First-principles data

optB88-vdW gives a Ge_Sn center (next to 1 Pt and 1 Sn) in triclinic Sr3PtSn3 [P-1, No. 2] (1 out of 12) a density of states within about 0.4 eV of the Fermi energy of 0.452 states/eV per atom.